DFT results

compound & space group & theory & net spin moment [μB/atom] \\
\hline
ScNb2Tc2 & R-3m & r2SCAN meta-GGA & 0.0 \\
LaAg3O4 & Pm-3n & r2SCAN meta-GGA & 0.0 \\
Sb2SeS2 & R-3m & r2SCAN+rVV10 & 0.0 \\
W3MoS14 & P3m1 & r2SCAN+rVV10 & 0.0 \\